Relaxed structures from a DFT study of gaseous Mo(CO)5(thf); name: pentacarbonyl(tetrahydrofuran)molybdenum

They can include metastable forms and fragments. An ion may have rearranged or come apart. Learned potentials proposed many of the starting structures.

The neutral form of Mo(CO)5(thf) (9 C, 8 H, 1 Mo and 6 O atoms, singlet), relaxed in ωB97X-D3(BJ):
24
pbc="F F F"
Mo -1.364 -0.427 -1.07
C -2.861 -0.889 -2.253
O -3.741 -1.161 -2.946
C -1.801 1.551 -1.391
O -2.093 2.635 -1.614
C -2.669 -0.469 0.513
O -3.443 -0.511 1.354
C -1.016 -2.434 -0.826
O -0.875 -3.565 -0.732
C -0.134 -0.41 -2.713
O 0.502 -0.413 -3.663
C 1.743 1.32 1.788
C 2.408 -0.025 1.477
C 1.698 -0.446 0.196
O 0.375 0.11 0.306
C 0.297 1.069 1.377
H 2.183 2.119 1.169
H 1.833 1.617 2.842
H 2.206 -0.75 2.281
H 3.497 0.047 1.347
H 1.601 -1.534 0.073
H 2.178 -0.027 -0.706
H -0.222 1.962 1
H -0.301 0.628 2.193

The cation of Mo(CO)5(thf) (9 C, 8 H, 1 Mo and 6 O atoms, charge +1, doublet), relaxed in ωB97X-D3(BJ):
24
pbc="F F F"
Mo -1.326 -0.414 -1.045
C -2.9 -0.913 -2.273
O -3.769 -1.188 -2.947
C -1.793 1.616 -1.332
O -2.08 2.698 -1.492
C -2.657 -0.304 0.567
O -3.406 -0.228 1.412
C -0.919 -2.465 -0.81
O -0.712 -3.573 -0.723
C -0.031 -0.532 -2.686
O 0.648 -0.622 -3.587
C 1.68 1.291 1.779
C 2.375 -0.025 1.418
C 1.688 -0.414 0.12
O 0.324 0.103 0.252
C 0.237 1.018 1.392
H 2.088 2.124 1.185
H 1.776 1.552 2.842
H 2.196 -0.787 2.192
H 3.461 0.082 1.289
H 1.62 -1.497 -0.05
H 2.141 0.07 -0.759
H -0.321 1.906 1.067
H -0.322 0.501 2.188

The anion of Mo(CO)5(thf) (9 C, 8 H, 1 Mo and 6 O atoms, charge -1, doublet), relaxed in ωB97X-D3(BJ):
24
pbc="F F F"
Mo -1.53 -0.11 -1.264
C -2.958 0.003 -2.57
O -3.814 0.073 -3.355
C -1.093 1.867 -1.348
O -0.838 2.996 -1.393
C -2.719 0.243 0.343
O -3.39 0.452 1.265
C -1.738 -2.114 -0.974
O -1.865 -3.254 -0.819
C -0.068 -0.467 -2.626
O 0.774 -0.663 -3.398
C 1.017 0.992 1.662
C 2.011 0.716 0.51
C 2.21 -0.806 0.569
O 1.898 -1.183 1.908
C 0.751 -0.405 2.241
H 0.087 1.454 1.299
H 1.462 1.655 2.42
H 2.964 1.245 0.672
H 1.605 1.025 -0.465
H 3.237 -1.137 0.353
H 1.514 -1.307 -0.131
H -0.149 -0.846 1.77
H 0.631 -0.427 3.335
